Within binary-encounter-Bethe (BEB) theory on Hartree-Fock orbitals with an ωB97M-V threshold, gaseous ReOF5 (name: pentafluorooxorhenium) (remark: not checked against measurements; Hartree-Fock's electronic state may differ from DFT's) is found to have a peak total electron-impact ionization cross section of 8.99 Å² and an electron energy at the peak of the ionization cross section of 126 eV.
Within binary-encounter-Bethe (BEB) theory on Hartree-Fock orbitals with an ωB97M-V threshold, gaseous Cr(CO)5 (name: pentacarbonylchromium) (remark: not checked against measurements; its ionization threshold is unsure; Hartree-Fock's electronic state may differ from DFT's) is found to have a peak total electron-impact ionization cross section of 16.0 Å² and an electron energy at the peak of the ionization cross section of 100 eV.
gaseous MoO2Cl2(SMe2) (name: dichloro(dimethyl sulfide)dioxomolybdenum) was studied in binary-encounter-Bethe (BEB) theory on Hartree-Fock orbitals with an ωB97M-V threshold (remark: not checked against measurements; Hartree-Fock's electronic state may differ from DFT's), where its peak total electron-impact ionization cross section equals 20.5 Å² and its electron energy at the peak of the ionization cross section equals 80 eV.
Within binary-encounter-Bethe (BEB) theory on Hartree-Fock orbitals with an ωB97M-V threshold, gaseous LiCp (name: (cyclopentadienyl)lithium) (remark: not checked against measurements) is found to have a peak total electron-impact ionization cross section of 13.2 Å² and an electron energy at the peak of the ionization cross section of 68 eV.
gaseous MoO(NH2)2 (name: diamidooxomolybdenum) was studied in binary-encounter-Bethe (BEB) theory on Hartree-Fock orbitals with an ωB97M-V threshold (remark: not checked against measurements; Hartree-Fock's electronic state may differ from DFT's; a ground state's spin is unsure), where its peak total electron-impact ionization cross section equals 11.4 Å² and its electron energy at the peak of the ionization cross section equals 80 eV.
Within binary-encounter-Bethe (BEB) theory on Hartree-Fock orbitals with an ωB97M-V threshold, gaseous AlMe2(SMe) (name: (methanethiolato)dimethylaluminium) (remark: not checked against measurements) is found to have a peak total electron-impact ionization cross section of 15.7 Å² and an electron energy at the peak of the ionization cross section of 66 eV.
gaseous Ni(CO)4 (name: tetracarbonylnickel) was studied in binary-encounter-Bethe (BEB) theory on Hartree-Fock orbitals with an ωB97M-V threshold (remark: not checked against measurements; its ionization threshold is unsure; Hartree-Fock's electronic state may differ from DFT's), where its peak total electron-impact ionization cross section equals 13.4 Å² and its electron energy at the peak of the ionization cross section equals 110 eV.
gaseous BrO2 (name: bromine dioxide) was studied in binary-encounter-Bethe (BEB) theory on Hartree-Fock orbitals with an ωB97M-V threshold (remark: not checked against measurements; its ionization threshold is unsure), where its peak total electron-impact ionization cross section equals 5.72 Å² and its electron energy at the peak of the ionization cross section equals 92 eV.